1. AlMo3 intermetallic (Immm, No. 71): DFT (LDA) density of states within about 0.2 eV of the Fermi level 0.731 states/eV per atom, mean Fermi velocity 3.912 10⁵ m/s
2. palladium zirconium fluoride PdZrF6 (R-3, No. 148), at 3 GPa: PBEsol+SOC density of states within about 0.2 eV of the Fermi level 1.073 states/eV per atom
3. Ti (R-3m), -0.8% uniaxial strain along [1-100]: DFT-r2SCAN density of states within about 0.2 eV of the Fermi level 1.081 states/eV per atom, mean Fermi velocity 2.944 10⁵ m/s, energy relative to the unstrained cell 0.621 meV/atom, uniaxial stress, positive in tension -1.105 GPa
4. TaCo4Al3 intermetallic (P4/mmm, No. 123): DFT (LDA) density of states within about 0.2 eV of the Fermi level 0.402 states/eV per atom
5. In3PBi2 (P4/mmm, No. 123): DFT (LDA) density of states within about 0.2 eV of the Fermi level 0.535 states/eV per atom
6. ordered CdS0.5Te0.5 (Amm2, No. 38): LAK density of states within about 0.2 eV of the Fermi level 0.172 states/eV per atom, mean Fermi velocity 4.899 10⁵ m/s
7. Na6CdSn2 intermetallic (C2/m, No. 12), at 4 GPa: DFT (LDA) density of states within about 0.2 eV of the Fermi level 0.178 states/eV per atom
8. Pb4SnCGe4 (I-4m2, No. 119): DFT-PBEsol density of states within about 0.2 eV of the Fermi level 0.207 states/eV per atom